Relaxed structures from a DFT study of the reaction Nb(CH3)3Cl2* → Nb(CH3)3Cl* + Cl* on Si-terminated NbSi2(10-12) precovered with 6.5 CH3 per nm²

They can include metastable forms and reference structures, such as a clean host or a free molecule. Learned potentials proposed many of the starting structures, and made any amorphous part.

A slab (C10H30Nb27Si60), relaxed in rev-vdW-DF2 with the first 45 atoms held:
127
Lattice="14.3393 0 0 -4.658 10.7008 0 0 0 25" pbc="T T F"
Si 10.837 1.617 6
Si 6.56 2.243 6.037
Si -0.275 5.184 6
Si 9.787 5.81 6.037
Si 2.952 8.751 6
Si -1.325 9.377 6.037
Si 13.782 0.504 6.487
Si 2.67 4.071 6.487
Si 5.897 7.638 6.487
Nb 8.364 0.541 6.881
Si 4.105 1.081 6.863
Nb 11.592 4.108 6.881
Si 7.332 4.648 6.863
Nb 0.479 7.674 6.881
Si 10.559 8.215 6.863
Nb 0.284 2.986 7.313
Nb 3.511 6.553 7.313
Nb 6.738 10.12 7.313
Nb 1.702 0.082 7.744
Nb 4.929 3.648 7.744
Nb 8.156 7.215 7.744
Si 9.119 3.031 7.763
Si -1.993 6.598 7.763
Si 1.234 10.165 7.763
Si 12.238 1.901 8.138
Si 1.126 5.468 8.138
Si 4.353 9.035 8.138
Si 6.803 2.023 8.588
Si 2.526 2.649 8.626
Si 10.03 5.59 8.588
Si 5.753 6.216 8.626
Si -1.082 9.157 8.588
Si 8.981 9.783 8.626
Si 9.748 0.911 9.076
Si -1.364 4.478 9.076
Si 1.863 8.045 9.076
Nb 4.331 0.947 9.47
Si 0.071 1.487 9.451
Nb 7.558 4.514 9.47
Si 3.298 5.054 9.451
Nb 10.785 8.081 9.47
Si 6.525 8.621 9.451
Nb 10.589 3.393 9.901
Nb -0.523 6.96 9.901
Nb 2.704 10.526 9.901
Nb 11.999 0.489 10.345
Nb 0.89 4.065 10.312
Si 8.289 7.002 10.319
Nb 4.123 7.602 10.316
Si -2.813 10.576 10.272
Si 5.097 3.444 10.358
Si 8.236 2.281 10.665
Si 11.459 5.868 10.695
Si 0.343 9.431 10.672
Si 2.82 2.485 11.076
Si 12.854 3.079 11.173
Si 5.997 6.008 11.226
Si 1.748 6.666 11.194
Si 4.958 10.222 11.211
Si 9.158 9.592 11.288
Si 8.995 4.913 11.621
Si 5.732 1.354 11.741
Si -2.19 8.474 11.732
Nb 0.415 1.443 12.026
Nb 3.478 4.928 12.08
Nb 6.747 8.513 12.054
Si 10.387 1.877 12.151
Si -0.717 5.487 12.154
Nb 3.304 0.197 12.282
Nb 6.701 3.797 12.324
Si 2.459 9.04 12.274
Nb 9.798 7.33 12.351
Nb 7.987 0.941 12.826
Nb 11.236 4.425 12.815
Nb 0.055 8.004 12.79
Si 12.446 0.629 12.928
Si 1.064 3.821 12.919
Si 4.506 7.337 12.877
Si 7.602 6.16 13.195
Si -3.668 9.844 13.223
Si 2.949 2.396 13.556
Si -2.263 6.777 13.554
Si 0.858 10.4 13.648
Si 8.974 3.253 13.663
Si 1.481 6.042 13.716
Si -1.153 2.923 13.827
Si 4.464 9.485 13.758
H 4.133 4.913 14.121
H 7.191 9.048 14.217
C 4.517 5.975 14.263
C 7.374 10.147 14.379
H 5.572 5.818 14.556
H -0.309 8.064 14.898
H 6.513 10.542 14.937
H 8.078 1.139 15
C -1.282 7.48 15.046
H 3.958 6.366 15.12
H 8.24 10.151 15.055
C 8.695 2.078 15.179
C -3.688 9.865 15.152
H 0.432 0.062 15.488
C 5.646 0.126 15.518
C 3.153 2.57 15.467
H -2.644 9.995 15.478
C 1.583 5.843 15.639
H -1.909 8.163 15.628
H 10.225 8.975 15.637
H 5.756 1.207 15.688
H 9.63 1.739 15.65
C -0.857 2.597 15.703
H 4.075 3.114 15.729
H -0.997 6.632 15.681
C 4.471 9.136 15.656
H 3.207 1.571 15.92
H 0.13 2.161 15.918
H 8.092 2.639 15.909
H 2.298 3.106 15.902
H 5.274 8.435 15.928
H 3.505 8.677 15.922
H 2.428 5.224 15.965
H 0.664 5.353 15.993
H 1.851 10.316 15.97
H 0.078 10.487 16.038
H 12.706 1.923 16.1
H 1.655 6.829 16.126
H -0.945 3.552 16.245
H 4.587 10.055 16.25
